DFT results

1. W2C [P-31m, no. 162], interstitial Cl atom, most stable position, Cl coordination: 8 C + 6 W: r²SCAN Bader charge on Cl -0.69 e, Bader atomic volume of chlorine 13.4 Å3
2. VN [P-6m2, no. 187], Cl at a vacancy trap on the N sublattice, 6 V and 8 N around the chlorine atom: r²SCAN Bader charge on Cl -0.90 e, Bader atomic volume of chlorine 12.3 Å3
3. Ti2AlN [P63/mmc, no. 194], Cl at a vacancy trap on the N sublattice, Cl coordinated by 6 Ti: r²SCAN Bader charge on Cl -1.21 e, Bader atomic volume of chlorine 15.5 Å3
4. OH-terminated α-cristobalite SiO2(101) bearing 4.9 single Si–OH groups per square nanometer, Cl atom (bonded to Ga; one of 5 alike) of intact adsorbed Ga2Cl6, adsorbate coverage of 0.61 per nm²: r2SCAN on r2SCAN+rVV10 geometries (remark: partly dissociated, with a bond stretched by over 18%) atoms-in-molecules (AIM) charge on Cl in the ground state -0.53 e, Bader charge on core-ionised Cl, counting the hole's positive charge 0.16 e, Bader electrons gained by the adsorbate upon core-hole creation (overestimates the charge transfer) 0.08, range of initial-state Cl 2p3/2 core-level shifts among like atoms (max − min) 0.39 eV
5. NbC [Fm-3m], interstitial Cl, another low site, Cl takes a site of C and pushes that atom out, Cl next to 6 Nb and 13 C, host C displaced off the lattice sites, 0.10 Å from the nearest ideal C site: r²SCAN Bader charge on Cl -0.85 e, Bader atomic volume of chlorine 15.5 Å3
6. Ir(111) with one fcc-bound O atom per four top-layer Ir atoms (2×2 periodicity), Cl atom (bonded to Ir of the surface) of reacted SOCl2 (split into ClOS (on Ir and O) and Cl (on Ir)), adsorbate coverage of 0.98 per nm²: r2SCAN on r2SCAN+rVV10 geometries (remark: other products may be lower) atoms-in-molecules (AIM) charge on Cl in the ground state -0.35 e, Bader charge on core-ionised Cl, counting the hole's positive charge 0.05 e, Bader electrons gained by the adsorbate upon core-hole creation (overestimates the charge transfer) 0.72
7. Si(111), with one Cl on each top Si atom, surface Cl atom (bonded to Ru of the adsorbate; 2.3 Å above the adsorbate-free surface's top heavy atom) beside reacted RuO4 (split into ClO2Ru (with Cl from the slab, on Si) and 2 × O (on Si)), coverage 0.87 per nm²: r2SCAN on r2SCAN+rVV10 geometries (remark: other products may be lower; less sure, as electrons probably drifted into a level that the hole pulls down) Bader charge on core-ionised Cl, counting the hole's positive charge 0.14 e
8. bare α-Al2O3(0001), Cl atom (in BCl2; bonded to B) of the adsorbed product of the step BCl3 → BCl2* + Cl*, coverage 0.73 per nm²: r2SCAN on r2SCAN+rVV10 geometries (remark: the product may have lower forms) atoms-in-molecules (AIM) charge on Cl in the ground state -0.70 e, Bader charge on core-ionised Cl, counting the hole's positive charge 0.03 e, Bader electrons gained by the adsorbate upon core-hole creation (overestimates the charge transfer) 0.18
9. hydroxylated (-111) face of monoclinic-phase ZrO2 bearing 4.5 bridging OH groups per square nanometer, Cl atom (bonded to Si, and to Zr of the surface; accepting an H bond from O) of intact adsorbed Si(nPr)Cl3, adsorbate coverage of 0.75 per nm²: r2SCAN on r2SCAN+rVV10 geometries (remark: partly dissociated, with a bond stretched by over 18%; at best metastable, as a reacted form is lower; a bond of the surface opens) atoms-in-molecules (AIM) charge on Cl in the ground state -0.76 e, Bader charge on core-ionised Cl, counting the hole's positive charge -0.02 e, Bader electrons gained by the adsorbate upon core-hole creation (overestimates the charge transfer) 0.17
10. clean In2O3(111) (bixbyite, space group Ia-3), Cl atom (bonded to 2 In of the surface) of reacted SiCl4 (split into Cl3Si (on O) and Cl (on In)), adsorbate coverage of 0.56 per nm²: r2SCAN on r2SCAN+rVV10 geometries (remark: other products may be lower) atoms-in-molecules (AIM) charge on Cl in the ground state -0.67 e, Bader charge on core-ionised Cl, counting the hole's positive charge 0.03 e, Bader electrons gained by the adsorbate upon core-hole creation (overestimates the charge transfer) 0.28
11. Ru(0001)-p(2×2)-O (θ = 1/4, hcp sites), Cl atom (bonded to Nb, and to Ru of the surface; one of 2 alike) of intact adsorbed NbCl5, adsorbate coverage of 0.99 per nm²: r2SCAN on r2SCAN+rVV10 geometries atoms-in-molecules (AIM) charge on Cl in the ground state -0.53 e, Bader charge on core-ionised Cl, counting the hole's positive charge -0.01 e, Bader electrons gained by the adsorbate upon core-hole creation (overestimates the charge transfer) 0.67
12. adsorbate-free Co (0001) facet, Cl atom (in Cl3Si; bonded to Si) of the adsorbed product of the step SiCl4 → SiCl3* + Cl*, adsorbate coverage of 1.19 per nm²: r2SCAN on r2SCAN+rVV10 geometries (remark: the product may have lower forms) atoms-in-molecules (AIM) charge on Cl in the ground state -0.73 e, Bader charge on core-ionised Cl, counting the hole's positive charge -0.05 e, Bader electrons gained by the adsorbate upon core-hole creation (overestimates the charge transfer) 0.73